Q: What does PBEsol give for the (001) surface of Ru2Rh (space group C2/c) (10.6 Å film)?
A: The calculated band gap is 0.00 eV.

Q: What does WC give for Li4PH (space group I41/a)?
A: The calculated smallest direct gap is 1.651 eV.